{"compound": "amorphous Si3N4 with 4.3 NH2 and 4.3 NH per nm²", "system": "tricarbonyl(trimethylenemethane)ruthenium adsorbed on a full inhibitor layer of phenol (bound by phenol → C6H5O* + H*; 1.7 per nm²), less one molecule per cell,, 1.16 nm² cell, gas at 10 Pa", "method": "transition-state theory on r2SCAN+rVV10", "remark": "not checked against measurements; one patch of a glass that a learned potential made; the slab has a lower form; with estimated vibrations", "log10 of the equilibrium fractional coverage by the intact molecule, ignoring reactions (250 °C)": -7.3}
{"compound": "α-cristobalite SiO2(101) slab terminated with OCH3 at 4.9 groups/nm²", "system": "RuO4 adsorbed, A = 1.63 nm², P = 10 Pa", "method": "transition-state theory on rev-vdW-DF2//r2SCAN+rVV10", "remark": "not checked against measurements", "log10 of the equilibrium fractional coverage by the intact molecule, ignoring reactions (250 °C)": -8.9}
{"compound": "clean TiN(100) surface", "system": "bis(N,N'-diisopropylacetamidinato)manganese adsorbed on a full inhibitor layer of aniline (bound by aniline → C6H6N* + ½ H2; 4.5 per nm²), less one molecule per cell,, A = 1.78 nm², P = 10 Pa", "method": "transition-state theory on rev-vdW-DF2//r2SCAN+rVV10", "remark": "not checked against measurements; with estimated vibrations", "log10 of the equilibrium fractional coverage by the intact molecule, ignoring reactions (250 °C)": -10.2}
{"compound": "amorphous HfO2 with 6.7 OH/nm²", "system": "tricarbonyl(cycloheptatriene)molybdenum adsorbed, A = 1.19 nm², P = 10 Pa", "method": "transition-state theory on HSE06-D3(BJ)//r2SCAN+rVV10", "remark": "not checked against measurements; one patch of a glass that a learned potential made", "log10 of the equilibrium fractional coverage by the intact molecule, ignoring reactions (250 °C)": -1.8}
{"compound": "Mo (110), bare", "system": "MoF6 adsorbed on a full inhibitor layer of (dimethylamino)trimethylsilane (bound by SiMe3(NMe2) → SiC5H14N* + ½ H2; 2.0 per nm²), less one molecule per cell,, A = 1.54 nm², P = 10 Pa", "method": "transition-state theory on rev-vdW-DF2//r2SCAN+rVV10", "remark": "not checked against measurements; with estimated vibrations", "log10 of the equilibrium fractional coverage by the intact molecule, ignoring reactions (400 °C)": 0.0}
{"compound": "Cu (111), bare", "system": "(cyclopentadienyl)trimethoxohafnium adsorbed on a full inhibitor layer of butanethiol (bound by BuSH → C4H9S* + ½ H2; 6.1 per nm²), less one molecule per cell,, A = 1.48 nm², P = 10 Pa", "method": "transition-state theory on rev-vdW-DF2//r2SCAN+rVV10", "remark": "not checked against measurements; with estimated vibrations", "log10 of the equilibrium fractional coverage by the intact molecule, ignoring reactions (250 °C)": -8.9}
{"compound": "bare Ru(0001)", "system": "bis(acetylacetonato)dicarbonylruthenium adsorbed on a full inhibitor layer of acetylacetone (enol) (bound by Hacac → C5H7O2* + ½ H2; 2.5 per nm²), 1.57 nm² cell, gas at 10 Pa", "method": "transition-state theory on optB88-vdW//r2SCAN+rVV10", "remark": "not checked against measurements; the adsorbed precursor has a lower state, perhaps behind a barrier; the inhibitors move aside, over an unknown barrier; with estimated vibrations", "log10 of the equilibrium fractional coverage by the intact molecule, ignoring reactions (250 °C)": -6.4}
{"compound": "W (110), bare", "system": "triethylaluminium adsorbed on a full inhibitor layer of aniline (bound by aniline → C6H6N* + ½ H2; 2.7 per nm²), less one molecule per cell,, A = 1.48 nm², P = 10 Pa", "method": "transition-state theory on optB88-vdW//r2SCAN+rVV10", "remark": "not checked against measurements; with estimated vibrations", "log10 of the equilibrium fractional coverage by the intact molecule, ignoring reactions (250 °C)": 0.0}